r2SCAN meta-GGA run on melilite-type Sr2ZnGe2O7 finished: rms displacement at 298 K (Sr, c) = 0.092 Å, rms displacement at 298 K (Sr, perpendicular to c) = 0.102 Å, rms displacement at 298 K (Zn, c) = 0.098 Å, rms displacement at 298 K (Zn, perpendicular to c) = 0.083 Å, rms displacement at 298 K (Ge, c) = 0.072 Å, rms displacement at 298 K (Ge, perpendicular to c) = 0.079 Å
r2SCAN+rVV10 run on Ba2Sr2BiSbO [I4mm, no. 107] finished: rms displacement at 298 K (Sb, c) = 0.097 Å, rms displacement at 298 K (Sb, perpendicular to c) = 0.100 Å, rms displacement at 298 K (O, c) = 0.179 Å, rms displacement at 298 K (O, perpendicular to c) = 0.092 Å
r2SCAN meta-GGA run on BeGaAlSe4 [I-4, no. 82] finished: rms displacement at 298 K (Se, c) = 0.091 Å, rms displacement at 298 K (Se, perpendicular to c) = 0.094 Å
r2SCAN+U run on CaZnCo2F8 [Cmmm, no. 65] finished: rms displacement at 298 K (Co, a) = 0.084 Å, rms displacement at 298 K (Co, b) = 0.100 Å, rms displacement at 298 K (Co, c) = 0.076 Å, rms displacement at 298 K (F, a) = 0.138 Å, rms displacement at 298 K (F, b) = 0.133 Å, rms displacement at 298 K (F, c) = 0.099 Å